Computed values

DFT (PBEsol) gives Pb$_3$Zn$_5$S$_6$Se$_2$ (space group P3m1) an energy of formation of -0.56 eV per atom.